DFT results

We ran DFT (PBEsol) on trippkeite copper(II) metaarsenite and found that its ΔHf is -1.0 eV per atom.
When HfV3O8 (space group Pmm2) is calculated with vdW-DF-cx (remark: doubtful: it includes the strain energy of another functional's geometry), the ΔHf is -2.7 eV per atom.
We ran DFT (r2SCAN) on ordered InSbSe₀.₅Te₂.₅ (space group Cm, no. 8) (remark: doubtful: it includes the strain energy of another functional's geometry) and found that its ΔHf is -0.2 eV per atom.
When Bi3Te2Se (space group P3m1) is calculated with PBE+D3(BJ), the ΔHf is -0.2 eV per atom.
When Ti₃Se₂O₄ (space group C2, no. 5) is calculated with MACE-MPA-0 (machine-learned potential), the ΔHf is -2.3 eV per atom.
When Sr2YRuO6 (space group R-3) is calculated with AM05 (remark: doubtful: it includes the strain energy of another functional's geometry), the ΔHf is -2.5 eV per atom.
We ran rVV10 on Sr2ZrTiO6 (space group Pmm2) (remark: doubtful: it includes the strain energy of another functional's geometry) and found that its ΔHf is -3.4 eV per atom.
We ran MACE-MPA-0+D3(BJ) (machine-learned potential) on Y3NbO7 (space group Cmmm) and found that its ΔHf is -3.5 eV per atom.